DFT results

compound, symmetry, theory, remark, "energy of mixing ΔE_mix (reference states: NbFeCoGa and TaFeCoGa, both in space group F-43m) [meV per atom]"
Co2Fe2Ga2NbTa, P-4m2, WC, doubtful: it includes the strain energy of another functional's geometry, -0.097